Calculated properties

Formula	Case	Theory	Remark	Result
R3m-phase InGaZnO<sub>4</sub> doped on the Zn site at Be/(Be + Zn) = 11.1 at.% (1.4×10²¹ Be atoms/cm³)	gallium and zinc occupying different crystal layers, neutral dopant superlattice, r2SCAN cell parameters of the undoped host, SOC excluded	LAK on r²SCAN geometries	not checked against measurements	host-band free-carrier count per dopant 0.00
substitutional Si_(1−x)Ge_x (Fd-3m, x = 3.12%, [Ge] = 1.5×10²¹ cm⁻³)	periodic dopants in charge state q = 0, undoped lattice parameters from r2SCAN, w/o SOC	HSE06 on r²SCAN geometries	not checked against measurements	host-band free-carrier count per dopant 0.00; computed E<sub>g</sub> (undoped host) 1.142 eV; computed E<sub>g</sub> between filled and empty bands (doped supercell, sampled k-points) 1.130 eV
4H-SiC (P63mc) doped with tellurium to 1.3×10²¹ cm⁻³ (2.78% of the silicon sites)	charge-neutral periodic doping, quasicubic site bonded to 4 carbon atoms, cell fixed to the undoped r2SCAN lattice, dopant site symmetry m, no spin-orbit interaction	TASK on r²SCAN geometries	not checked against measurements; another form is close in energy, and other methods may prefer it; one dopant per cell can't show mixed charge states	host-band free-carrier count per dopant 0.00
0.463 at.% Sn-substituted Ge (Fd-3m, impurity density 2.0×10²⁰ cm⁻³)	neutral dopants on a regular lattice, r2SCAN cell of the dopant-free crystal, SOC off, L valley used for the CBM	r2SCAN	not checked against measurements	host-band free-carrier count per dopant 0.00
0.781 at.% Sn-substituted Si (Fd-3m, impurity density 3.9×10²⁰ cm⁻³)	periodic dopants in charge state q = 0, undoped lattice parameters from r2SCAN, w/o SOC	HSE06 on r²SCAN geometries	not checked against measurements	host-band free-carrier count per dopant 0.00; computed E<sub>g</sub> (undoped host) 1.143 eV; computed E<sub>g</sub> between filled and empty bands (doped supercell, sampled k-points) 1.120 eV
3C-SiC (F-43m) with Ge on 3.7% of the C sites (1.8×10²¹ cm⁻³)	periodic array of neutral dopants, at the undoped r2SCAN lattice, no spin-orbit coupling	TASK on r²SCAN geometries	not checked against measurements	host-band free-carrier count per dopant 0.00
substitutional Si_(1−x)Pb_x (Fd-3m, x = 3.12%, [Pb] = 1.5×10²¹ cm⁻³)	periodic dopants in charge state q = 0, undoped lattice parameters from r2SCAN, w/o SOC	LAK on r²SCAN geometries	not checked against measurements	host-band free-carrier count per dopant 0.00
4H-SiC (P63mc) with Ge on 6.25% of the C sites (3.0×10²¹ cm⁻³)	periodic array of neutral dopants, site beside 4 Si (hexagonal), at the undoped r2SCAN lattice, site symmetry 3m, no spin-orbit coupling	HSE06 on r²SCAN geometries	not checked against measurements; another form is close in energy, and other methods may prefer it	host-band free-carrier count per dopant 0.00; computed E<sub>g</sub> between filled and empty bands (doped supercell, sampled k-points) 1.085 eV
Y-substituted In<sub>2</sub>O<sub>3</sub> (Ia-3, 3.12% of In atoms replaced, dopant density 9.5×10²⁰ cm⁻³)	neutral dopants periodically arranged on sites of symmetry 2 with 6-fold oxygen coordination, undoped lattice constants from r2SCAN, SOC omitted	LAK on r²SCAN geometries	not checked against measurements; another form is close in energy, and other methods may prefer it	host-band free-carrier count per dopant 0.00
3C polytype of SiC (F-43m) in which gallium substitutes for 1.56% of the carbon atoms (7.6×10²⁰ dopants per cm³)	periodic dopants in charge state q = 0, undoped lattice parameters from r2SCAN, w/o SOC	r2SCAN	not checked against measurements; one dopant per cell can't show mixed charge states	host-band free-carrier count per dopant 0.00
molybdenum-doped In<sub>2</sub>O<sub>3</sub> (Ia-3) with [Mo_In] = 1.9×10²¹ cm⁻³ (6.25% of that sublattice)	neutral dopants periodically arranged on sites of symmetry -3 with 6-fold oxygen coordination, undoped lattice constants from r2SCAN, SOC omitted	TASK on r²SCAN geometries	not checked against measurements; another form is close in energy, and other methods may prefer it; one dopant per cell can't show mixed charge states	host-band free-carrier count per dopant 0.00
bulk ZnO (P63mc) in which magnesium occupies 6.25% of the zinc positions (impurity density 2.6×10²¹ cm⁻³)	periodic dopants in charge state q = 0, undoped lattice parameters from r2SCAN, w/o SOC	TASK on r²SCAN geometries	not checked against measurements	host-band free-carrier count per dopant 0.00
SiGe:N (F-43m, N_N = 3.7×10²⁰ cm⁻³, 1.56% of Ge sites)	long-range-ordered alloy, periodic impurities in the neutral charge state, lattice vectors from r2SCAN before doping, defect point group 3m, SOC off	TASK on r²SCAN geometries	not checked against measurements; one dopant per cell can't show mixed charge states	host-band free-carrier count per dopant 0.00
4H polytype of SiC (P6₃mc) in which tin occupies 1.56% of the silicon sites (7.6×10²⁰ dopants per cm³)	dopants: neutral and periodic, site: hexagonal, neighbors: 4 C, lattice: undoped r2SCAN, site symmetry: 3m, SOC: off	HSE06 on r²SCAN geometries	not checked against measurements; another form is close in energy, and other methods may prefer it	host-band free-carrier count per dopant 0.00; computed E<sub>g</sub> between filled and empty bands (doped supercell, sampled k-points) 3.116 eV
R3m-phase InGaZnO<sub>4</sub> doped on the Zn site at Be/(Be + Zn) = 25 at.% (3.1×10²¹ Be atoms/cm³)	gallium and zinc occupying different crystal layers, neutral dopant superlattice, r2SCAN cell parameters of the undoped host, SOC excluded	LAK on r²SCAN geometries	not checked against measurements	host-band free-carrier count per dopant 0.00
GaAs:N (F-43m, N_N = 6.9×10²⁰ cm⁻³, 3.12% of As sites)	periodic dopants in charge state q = 0, undoped lattice parameters from r2SCAN, w/o SOC	TASK on r²SCAN geometries	not checked against measurements	host-band free-carrier count per dopant 0.00